DFT results

BaPdWO6 (P312, trigonal); DFT-r2SCAN; ordinary index of refraction n_o (E ⊥ c): 2.431; n_c: 1.843
LaYV2O8 (I-4m2, tetragonal); DFT-r2SCAN; ordinary index of refraction n_o (E ⊥ c): 1.921; n_c: 2.116